Simulation summary

| Compound | Theory | Remark | Bond dissociation enthalpy (BDE) at 298 K [kJ mol⁻¹] |
|---|---|---|---|
| the gas-phase reaction SiMe3(O2CH) → SiMe3 + O2CH | CCSD(T)//PBE0-D3(BJ) | not checked against measurements; a large T1 diagnostic; the program warned about an electronic state | 526.5 |